According to r2SCAN, LaNiF7 (P21) has a volumetric mass density of 4.33 g/cm^3, a decomposition energy (negative if stable) of 7 meV atom⁻¹ and an atomisation energy per atom of 4.56 eV/atom.